Q: What does LAK ΔSCF on r2SCAN geometries give for a Ga atom (neighbours O at 1.87, 1.89 and 1.92 Å; H at 1.68 and 1.79 Å; nearest metal Ga at 3.15 Å; 1.59 Å from the defect) at an O vacancy holding two H (charge 0; as two H on metals; the missing O was bonded to 2 In and 2 Ga; nearest metals Ga at 1.6 Å, Ga at 1.9 Å, In at 2.9 Å, In at 3.4 Å and In at 3.5 Å) in In-Ga-Zn oxide (amorphous, 3:2:1 metal atomic ratio) (remark: not checked against measurements; a learned potential made the glass; includes a lasting rearrangement of the glass)?
A: The core-level Ga 2p binding-energy shift (relative to its element's mean in the defect-free film) is 0.23 eV.

Q: What does r2SCAN ΔSCF give for a Ga atom (with a share of the trapped electrons; neighbours O at 1.89, 1.91 and 2.01 Å; nearest metal Ga at 2.60 Å; 1.58 Å from the defect) at an O vacancy with one H 2.1 Å away (charge -1; as H on metal; the missing O was bonded to 1 In and 2 Ga; the metals nearest to the vacant site are Ga at 1.6 Å, Ga at 1.6 Å, In at 2.3 Å, Ga at 3.5 Å and Ga at 3.8 Å) in In-Ga-Zn oxide (amorphous, 2:3:1 metal atomic ratio) (remark: not checked against measurements; a learned potential made the glass; metals trap two of the electrons, and in HSE06 such forms are almost never as stable as charge +1; without the cell's charged background, about 0.2 eV higher per unit of positive charge)?
A: The core-level Ga 2p binding-energy shift (relative to its element's mean in the defect-free film) is 0.02 eV.